Simulation summary

With TASK, we obtain for C₆HCl₂N₃O₆ (space group C2, No. 5) (external pressure of 1.5 GPa) (remark: doubtful) a conduction-band effective mass of 4.81 m_e.
With SOGGA, we obtain for phenanthrene (C₁₄H₁₀) (external pressure of 3 GPa) (remark: doubtful) a conduction-band effective mass of 2.20 m_e.